Computed values

Pm$\bar{3}$n Nb$_{3}$Pt(110)/Fm$\bar{3}$m CdF$_{2}$(110), lattice match 2 was studied in r2SCAN+rVV10 (remark: this method failed a lab check: work of separation), where its work of separation equals 2.96 J/m².

P-4m2 HgCdTe2(001) [zincblende (100)] on P21/c HfO2(11-1) was studied in r2SCAN+rVV10 with HSE06 band edges, where its valence offset (film less substrate) equals 2.89 eV and its conduction offset (film less substrate) equals -2.34 eV.

P6/mmm AlB$_{2}$(0001)/P6$_{3}$mc AlN(10$\bar{1}$0) was studied in r2SCAN+rVV10 (remark: this method failed a lab check: work of separation), where its work of separation equals 2.19 J/m².

Pnma CaZrO$_{3}$(100)/Pm$\bar{3}$m TlBr(110) was studied in r2SCAN+rVV10, where its work of separation equals 0.887 J/m², its shortest distance across equals 2.55 Å and its interface dipole equals 0.0797 eV.

monolayer Sb2Te3 on Ru(10-11) was studied in r2SCAN+rVV10 with HSE06 band edges (remark: the sheet didn't stay whole; this method failed a lab check: a barrier's change between two contacts, against spectra), where its electron barrier equals 0.0486 eV and its hole barrier equals 0.685 eV.

Within DFT-r2SCAN, the Cr$_{3}$Si/Si(111) interface is found to have an interface energy of 1.51 J/m².

Within DFT-r2SCAN, the copper–osmium interface is found to have an interface energy of 1.27 J/m² and a work of separation of 3.51 J/m².

Within r2SCAN+rVV10, P6$_{3}$/mmc Ti(10$\bar{1}$1)/Fm$\bar{3}$m RbI(100) (remark: this method failed a lab check: work of separation) is found to have a work of separation of 0.653 J/m².

Fm$\bar{3}$m CaS(100) on a P2$_{1}$/c HfO$_{2}$(111) substrate was studied in r2SCAN+rVV10 with HSE06 band edges, where its valence offset (film less substrate) equals 1.96 eV and its conduction offset (film less substrate) equals -0.311 eV.

the NbB$_{2}$/ZnS(110) interface was studied in r2SCAN with HSE06 band edges (remark: this method failed a lab check: a barrier's change between two contacts on one III–V crystal; this method failed a lab check: a barrier's change between two nitrides or other such compounds on Si or Ge), where its electron barrier equals 0.820 eV and its hole barrier equals 2.54 eV.

Cmcm SrSn(001)/Fm$\bar{3}$m NaF(100), lattice match 2 was studied in r2SCAN+rVV10 (remark: this method failed a lab check: work of separation), where its work of separation equals 0.379 J/m².

I4/mmm In(001)/Pnma BaBr$_{2}$(100) was studied in r2SCAN+rVV10 (remark: this method failed a lab check: work of separation), where its work of separation equals 0.241 J/m².